Simulation summary

Formula	Symmetry	Method	Absorptive part ε2 of the interband dielectric function averaged from 800 to 2500 nm
NiSi3	P21/m	r2SCAN	38
CaNiSn2	P21/m	r2SCAN	22
Cr2MnNi9	P4/mmm	r2SCAN	48
SrCu5P2	Immm	r2SCAN	18
Hf6AlBi2	P-62m	r2SCAN	31
ZrNiC	P-62m	r2SCAN	30
Rh4BeSi2	P4/mmm	r2SCAN	14
Hf2Ga2Al	C2/m	r2SCAN	30